Simulation summary

Task: estimate the HISS result for a C vacancy near the interface of SiO2 on the polar faces of 4H-SiC (1.3 Å into the 4H-SiC from interface 1, the Si face, (0001), of 4H-SiC against SiO2, at a site bonded to 4 Si) (remark: one site in one model; the defect moves or rebonds away from this site; includes a wider rearrangement of the stack; the same calculation in HSE06 missed its lab check).
Answer: (+1/0) charge transition level above the VBM of 4H-SiC 1.92 eV